DFT results

Q: What does DFT (PBE) give for Bi2 Si1 Zn1 in R3m?
A: The calculated E_g is 0.00 eV.